Compound	Symmetry	Case	Functional	Remark	Result
carbon	Fd-3m	interstitial zinc (Zn(i)), charge +2	DFT-PBEsol	from a small supercell, whose images affect the defect strongly	Zn–C distance to the 4 nearest C neighbors 1.74 angstrom; stretching force constant between zinc and each of its 4 nearest carbon atoms 29.2 eV/Å²; zinc–carbon separation for the 5th to 10th closest neighbouring carbon atoms 1.92 angstrom; radial spring constant between zinc and the 5th to 10th closest carbon atoms 13.4 eV/Å²
θ-aluminum(III) oxide	C2/m	aluminum vacancy defect (VAl), charge 0, spin 3/2, on the Al site with 4 O at a mean 1.77 Å, about C2 symmetry, nucleus: Al with 4 O at 1.75 to 1.79 Å, 3.4 Å from the atom with the most spin, mean of 2 alike	PBEsol on HSE06 geometries	the ground state is unsure	²⁷Al quadrupolar coupling constant -7.30 MHz; spin density integrated over the atom's Voronoi cell -0.001 electrons
added Ga atom in a-SiBCN (8% H)	-	charge +1, Fermi level at mid-gap, mean over cells' lowest sites	PBEsol on r2SCAN geometries	not checked against measurements; the glass is a bond-switching model; the guest binds to a flaw of the glass in some cells; the glass settled further in some cells	solution energy with respect to elemental bulk Ga 0.16 eV; solution energy relative to a free Ga atom -2.90 eV
gas-phase reaction AlH2Cl → AlH + HCl	-	-	transition-state theory on CCSD(T)//PBE0-D3(BJ)	not checked against measurements	log10(k∞/s⁻¹) at 200 °C -19.6; log10(k∞/s⁻¹) at 300 °C -13.8; log10(k∞/s⁻¹) at 400 °C -9.6
monoclinic hafnium(IV) oxide	P21/c	hafnium self-interstitial (Hf(i)), net spin 1 μB at charge +3 and 0 μB at charge +2	DFT-HSE06	such values missed their lab check	Franck–Condon shift dFC in charge state +3, from the geometry of charge state +2 0.84 eV; dimensionless Huang–Rhys coupling constant S for the defect relaxing in charge state +3 from its charge +2 geometry 26; effective phonon energy at charge +3, +3/+2 configuration coordinate 24 meV; Franck–Condon shift dFC in charge state +2, from the geometry of charge state +3 0.75 eV; dimensionless Huang–Rhys coupling constant S for the defect relaxing in charge state +2 from its charge +3 geometry 24; effective phonon energy at charge +2, +3/+2 configuration coordinate 23 meV
diffusion of the Co vacancy along the coincidence interface of B20 CoSi(001) with TiN(001)	-	matched at 4:9 surface cells, rotated by 0°, TiN strained by -2.4% and -2.4%	RPBE	the same calculation in r2SCAN missed its lab check; an idealized interface; not relaxed in its magnetic state; the interface was relaxed in a higher electronic state	ΔEm ([100]) 1.85 eV; ΔEm ([010]) 2.05 eV
gas-phase reaction Cu(OAc)2 → Cu(OAc) + OAc	-	-	a collision-limit estimate on ωB97M-V//PBE0-D3(BJ)	not checked against measurements	log₁₀ of the upper-bound high-pressure-limit rate coefficient in s⁻¹ at 200 °C -18.9; log₁₀ of the upper-bound high-pressure-limit rate coefficient in s⁻¹ at 300 °C -12.1; log₁₀ of the upper-bound high-pressure-limit rate coefficient in s⁻¹ at 400 °C -7.4
single Hf atom on free-standing monolayer 1H-MoS2 with a V_MoS6 vacancy complex (one Mo and its six S neighbours missing)	-	-	RPBE on r2SCAN+rVV10 geometries	the same calculation in r2SCAN+rVV10 missed its lab check; the empty opening is metastable	depth of the deepest binding site below the free-atom energy (positive if bound) 8.36 eV; ΔE_min (ref. adatom on pristine sheet) -6.42 eV
antiparallel PtSe2/SnS2 heterobilayer with AbC BaC stacking (PtSe2 on top)	-	sites lettered from the bottom, anions in capitals, strained to a common lattice	rev-vdW-DF2 with spin-orbit coupling	not checked against measurements; rough, as the gap is nearly or fully closed	VBM at Γ relative to the vacuum level above -5.652 eV; fraction of the VBM state localized on layer 1 from the bottom 0.00 %; fraction of the VBM state localized on layer 2 from the bottom 100 %; M-point conduction-band minimum (CBM) measured from the upper-surface vacuum level -5.609 eV; fraction of the CBM state localized on layer 1 from the bottom 97 %; fraction of the CBM state localized on layer 2 from the bottom 3 %
the aqueous cleavage of the Ti-O bond of Ti(OH)2F-OTi(OH)3 (a cluster model of TiO2) by H3PO4	-	3 further explicit waters, etchant at 1 mol/L, a path on which the metal first binds the new group	ωB97M-V/SMD//B3LYP-D4	this method missed its lab check; the change with temperature is unreliable; rough, as its top isn't a saddle; the metal has fewer neighbors than in many solids, so may react far more easily than its film; the metal may hold too few waters; ωB97M-V's barriers on metals are below measured ones; forms with a further bridge, which can be much lower, were left out	Gibbs free energy barrier at 80 °C (largest rise from the reactants or any preceding minimum, including off-path minima) 57.3 kJ/mol; lg(k/s⁻¹) per bond from Eyring theory at 80 °C and c(etchant) = 1 mol/L 4.4; Gibbs free energy barrier at 160 °C (largest rise from the reactants or any preceding minimum, including off-path minima) 57.9 kJ/mol; lg(k/s⁻¹) per bond from Eyring theory at 160 °C and c(etchant) = 1 mol/L 6.0
low-density a-InGaZnO4 (ρ = 5.53 g/cm³)	-	Zn atom (bonded to 3 O and 1 H; to 4 O without the defect; 1.55 Å from the defect) at an O vacancy holding one H (charge +1; as H on metal; the missing O was bonded to 1 In and 2 Zn; nearest metals Zn at 1.5 Å, Zn at 1.6 Å, In at 2.5 Å, Ga at 2.9 Å and Zn at 3.4 Å)	HSE06 on r2SCAN geometries	such values missed their lab check; a learned potential made the glass	C_Q (e²qQ/h) of ⁶⁷Zn -28.5 MHz
an isolated pair of neutral Tc and In atoms	-	lowest electronic state found, relative to the separate atoms	scalar-relativistic Hartree-Fock	not checked against measurements	interatomic potential at 0.35 Å 8354.8 eV; interatomic potential at 0.4 Å 5727.6 eV; interatomic potential at 0.45 Å 4099.4 eV; interatomic potential at 0.5 Å 3038.5 eV; interatomic potential at 0.6 Å 1746.9 eV; interatomic potential at 0.7 Å 1014.3 eV